DFT results

At the DFT-r2SCAN level, monoclinic CdMg2Te4Zn (space group Cm) (+1.5% [010] uniaxial strain) shows a frequency of the lowest Γ-point optical mode (negative values denote imaginary frequencies) of 36.54 cm⁻¹, a mean electronic dielectric constant ε∞ of 6.125 and an isotropically averaged refractive index n(λ → ∞) of 2.475. At the DFT-PBEsol level, orthorhombic Ag2AlLa2 (space group Immm) shows a frequency of the lowest Γ-point optical mode (negative values denote imaginary frequencies) of 57.45 cm⁻¹. At the DFT-PBEsol level, orthorhombic In3PdPt2Zn3Zr3 (space group Imm2) shows a frequency of the lowest Γ-point optical mode (negative values denote imaginary frequencies) of 34.70 cm⁻¹. At the DFT-r2SCAN level, orthorhombic AlCoF5 (space group Immm) shows a frequency of the lowest Γ-point optical mode (negative values denote imaginary frequencies) of 25.76 cm⁻¹. According to PET-MAD-S 1.6+D3(BJ) (machine-learned potential), cubic C2GeN4 (space group Pn-3m) has a frequency of the lowest Γ-point optical mode (negative values denote imaginary frequencies) of -192.2 cm⁻¹. At the PET-MAD-S 1.6 (machine-learned potential) level, monoclinic K4S5Se (space group Cm) shows a frequency of the lowest Γ-point optical mode (negative values denote imaginary frequencies) of 63.98 cm⁻¹. At the DFT-HSE06 level, TiSiO4 (space group I41/a) shows a frequency of the lowest Γ-point optical mode (negative values denote imaginary frequencies) of 220.8 cm⁻¹. At the DFT-r2SCAN level, Nb4VCrC2N4 (space group Cm) (+1.5% biaxial strain in the (100) plane) shows a frequency of the lowest Γ-point optical mode (negative values denote imaginary frequencies) of 168.2 cm⁻¹.